{"compound": "orthorhombic ordered Mg₀.₂₅Cd₀.₇₅S₀.₅Se₀.₅", "space_group": "Fmm2", "system": "As-for-S substitution (AsS), 1 of 8 replaced", "method": "DD-r2SCANH", "remark": "doubtful", "calculated maximum gap around the Fermi energy [eV]": 1.236}
{"compound": "MgHfZn2", "space_group": "Fm-3m", "system": "Cd substituting for Mg, 1 in 8", "method": "r²SCAN", "a-axis lattice constant [Å]": 6.498, "mean distance between the dopant and its 8 nearest neighbours [Å]": 2.836, "per-atom volume change ΔV/V0 [%]": 0.100}